DFT results

intermetallic Er3Ag3Ga8 (Immm) / r2SCAN / shear modulus: 50 GPa / Young's modulus: 128 GPa
Ti5Fe3 (P4/mmm), (110) surface / r2SCAN / work function: 4.49 eV
iron germanide Fe7Ge4 (Cmcm) / r2SCAN / volume: 12.9 Å³/atom
intermetallic Zr2Ni7 (C2/m) / r2SCAN / shear modulus: 81 GPa / Young's modulus: 213 GPa
C6O3N6(1 0 0) (P21) / r²SCAN+D4 / surface energy: 0.15 J/m2
Ba2Pd12Ge7 (P-6) / r2SCAN / calculated band gap: 0.00 eV
SeF6 (R-3) / diffusion Monte Carlo on cohesion (with LDA's fixed nodes, against r²SCAN+rVV10) / correction by diffusion Monte Carlo to the cohesive energy: -0.12 eV per atom
barium ruthenium oxide BaRuO4 (I41/a) / r2SCAN / calculated least direct gap: 1.07 eV